Calculated properties

Crystal; Space group; System; Theory; Remark; Result
CaBa₃Se₄; P4/mmm, No. 123; V(Ba) (q = 0) defect (site 1 of 2), cell size N_atoms = 32; DFT (LDA); doubtful: the moment doesn't fit the electron count, so bands are partly filled on this k-mesh; "net spin magnetisation per cell 0.970 μ_B; maximum atom-resolved spin moment 0.153 μ_B"
Zn₃Mg₂S₅; Imm2, No. 44; V(Zn) (q = 0) defect (site 2 of 2), cell size N_atoms = 30; DFT-HSE06; -; "theoretical largest spacing between adjacent energy levels near the Fermi level 2.953 eV; theoretical energy gap between occupied and unoccupied states 0.000 eV; net spin magnetisation per cell 2 μ_B; maximum atom-resolved spin moment 0.293 μ_B"